amorphous HfO2 with 6.7 OH groups/nm², C atom (in C4H10Al; bonded to 3 H and C; one of 2 alike) of the adsorbed product of the step O-H* + AlEt3 → O-AlEt2* + C2H6, surface coverage 0.84 nm⁻²; r2SCAN+rVV10 (remark: one small patch, and a learned potential made the glass; the product may have lower forms); shortest bond length C-H: 1.09 Å; longest bond length C-H: 1.10 Å; bond length C-C: 1.54 Å; height above the adsorbate-free surface's top heavy atom: 2.1 Å
dried a-SiO2 with strained, exposed Si atoms and 1.4 free OH groups per nm², C atom (in C2H6N; bonded to 3 H and N; one of 2 alike) of reacted ZrCp(NMe2)3 (split into C9H17N2Zr (on O) and C2H6N (on Si)), surface coverage 0.69 nm⁻²; r2SCAN+rVV10 (remark: one small patch, and a learned potential made the glass; the surface is metastable, as it has a lower form; other products may be lower); shortest bond length C-H: 1.09 Å; longest bond length C-H: 1.10 Å; bond length C-N: 1.46 Å; height above the adsorbate-free surface's top heavy atom: 1.1 Å
am-Al2O3 with a surface F concentration of 7.2 at./nm², C atom (bonded to 3 H and C; one of 2 alike) of intact adsorbed acetylacetone (enol), surface coverage 0.90 nm⁻²; r2SCAN+rVV10 (remark: one small patch, and a learned potential made the glass; the surface is metastable, as it has a lower form); shortest bond length C-H: 1.09 Å; longest bond length C-H: 1.10 Å; bond length C-C: 1.49 Å; height above the adsorbate-free surface's top heavy atom: 1.2 Å
clean Mo(110) surface, C atom (in C8H13Pt; bonded to 3 H and Pt, and to 2 Mo of the surface) of the adsorbed product of the step Pt(MeCp)Me3 → Pt(MeCp)Me2* + Me*, surface coverage 0.89 nm⁻²; r2SCAN+rVV10 (remark: the product may have lower forms); shortest bond length C-H: 1.09 Å; longest bond length C-H: 1.16 Å; bond length C-Pt: 2.10 Å; bond length C-Mo (to the surface): 2.67 Å; height above the adsorbate-free surface's top heavy atom: 2.3 Å
clean Ru(0001) surface, C atom (bonded to 3 H and C; one of 3 alike) of intact adsorbed GaEt3, surface coverage 0.99 nm⁻²; r2SCAN+rVV10 (remark: at best metastable, as a reacted form is lower); shortest bond length C-H: 1.09 Å; longest bond length C-H: 1.10 Å; bond length C-C: 1.53 Å; height above the adsorbate-free surface's top heavy atom: 3.3 Å